Task: estimate the r²SCAN+rVV10 result for perovskite CaTiO3 with 1 In for Ti and 1 Ta for Ti in 8 formula units (lowest arrangement found, stress-free, space group P1) (remark: not checked against measurements).
Answer: effective coordination number (ECN) of titanium 5.8, maximum atomic displacement of Ti relative to its ideal position 0.12 Å, mean Ta–X distance (X = bonded atom) 1.974 Å, shortest Ta–ligand distance 1.933 Å, effective coordination number (ECN) of tantalum 6 and maximum atomic displacement of Ta relative to its ideal position 0.01 Å